1. La6NiBi2 in P-62m: r2SCAN+rVV10 density of states at the Fermi level 0.77 per eV per atom